First-principles data

Ba2Ga6SiGe (Amm2, no. 38) by r²SCAN => E_form -0.4 eV per atom
Ga2Te5 (C2/m, no. 12), 2D sheet, 2 layers by r2SCAN+D3(BJ) => energy of cleavage 0.3 J m⁻²
InGa3As2Sb2 (C2) by HSE06 => theoretical largest gap near EF 0.656 eV, theoretical E_gap (HOMO-LUMO) 0.656 eV
filled beta-Mn-type Mo3Pt2N by HSE06 => theoretical E_gap (HOMO-LUMO) 0.000 eV
Se (Pm-3m, no. 221), (111) face, 12.9 Å film by r²SCAN => theoretical band gap Eg 0.0 eV [measured: bulk Se (P3121): band gap = 1.86 eV]
ScAl3C3 (P63/mmc) by HSE06 => theoretical largest gap near EF 0.750 eV, theoretical E_gap (HOMO-LUMO) 0.750 eV
Nb6Mo5Mn (Immm, no. 71), (001) face, 20.2 Å film by WC => DOS near EF (about ±0.2 eV) 0.740 states/eV per atom
CrRu2 (P63/mmc), (10-10) surface, 3.6 Å film by LDA (remark: doubtful: it includes the strain energy of another functional's geometry) => surface energy σ 3.6 J m⁻²